Within r2SCAN+rVV10, a free-standing (001) film of 6 cation layers cut from anatase (I41/amd) TiO2 (2×2 cell, with 6 H2O taken up on each face per 57 Å² cell) (remark: not checked against measurements) is found to have a surface stress f along the 7.55 Å cell axis (f > 0 for tension) of 1.09 N/m, a surface stress perpendicular to the 7.55 Å cell edge (tensile positive) of -0.06 N/m and a shear surface stress along the 7.55 Å cell edge (absolute value) of 0.12 N/m.